Task: estimate the PBEsol result for the solute element Ag at the (0001)-oriented free surface of Ru in P63/mmc (unreconstructed vicinal (01-19) surface, close-packed A-type step (square microfacet), alternating A and B steps, average terrace width 10.5 Å, one Ag per 8.1 Å of step length, Ag adatom at an fcc hollow site on the terrace).
Answer: height relative to the unrelaxed terrace 2.16 Å and minimum Ag-Ru distance 2.71 Å

Task: estimate the PBEsol result for the solute Ru on the (100) surface of Cu in Fm-3m (unreconstructed, with the step along [011], on the vicinal (9 -1 1) surface with terraces 11.4 Å wide, one Ru per 7.6 Å of step, with Ru as an adatom on the terrace).
Answer: height relative to the unrelaxed terrace 1.49 Å and minimum Ru-Cu distance 2.39 Å

Q: What does PBEsol give for atomic fluorine adsorbed on the (110) surface of Mo in Im-3m ((5 4 -1) vicinal slab, no reconstruction, steps ∥ [1-11], terraces 11.5 Å across, 1 F/8.1 Å of step, mid-terrace adsorption with 2-fold bonding to terrace Mo)?
A: The height relative to the unrelaxed terrace is 1.61 Å and the minimum F-Mo distance is 2.11 Å.